First-principles data

Calculations on NbMoS4 (P-6m2, No. 187) with r2SCAN yield a width of the transparency window above the lowest plasmon of 0.28 eV, an energy width of the hyperbolic regime of 0.29 eV, a C*ab of 7, a color coordinate L* of 67, a colour coordinate a* of -4 and a yellowness (b*) of -6. Calculations on Sc2ZrN3 (C2/m, No. 12) with r2SCAN yield a width of the transparency window above the lowest plasmon of 0.69 eV, an energy width of the hyperbolic regime of 0.00 eV, a C*ab of 57, a color coordinate L* of 36, a colour coordinate a* of 52 and a yellowness (b*) of -24. With r2SCAN, we obtain for Sr2Ta5O9 (P4/mmm, No. 123) a width of the transparency window above the lowest plasmon of 0.00 eV, an energy width of the hyperbolic regime of 0.62 eV, a C*ab of 7, a color coordinate L* of 60, a colour coordinate a* of 6 and a yellowness (b*) of -3. With r2SCAN+rVV10, we obtain for LiSn2Te3 (P-3m1) a width of the transparency window above the lowest plasmon of 0.00 eV, an energy width of the hyperbolic regime of 0.00 eV, a C*ab of 3, a color coordinate L* of 78, a colour coordinate a* of -1 and a yellowness (b*) of 3.